According to r2SCAN+rVV10, a free-standing ZrO$_2$ slab (parent phase: monoclinic P21/c, orientation: (010), cation layers: 12) (bare) (remark: not checked against measurements) has an average bond length in cation layer 1 from the surface (averaged over both surfaces) of 2.092 angstrom, an average bond length in cation layer 2 from the surface (averaged over both surfaces) of 2.145 angstrom, an average bond length in cation layer 3 from the surface (averaged over both surfaces) of 2.140 angstrom, an average bond length in cation layer 4 from the surface (averaged over both surfaces) of 2.142 angstrom, an average bond length in cation layer 5 from the surface (averaged over both surfaces) of 2.142 angstrom and an average bond length in cation layer 6 from the surface (averaged over both surfaces) of 2.143 angstrom.